Computed values

## CaCsCO3F [P-6m2, #187]
DFT-HSE06 results
theoretical bandgap energy: 6.17 eV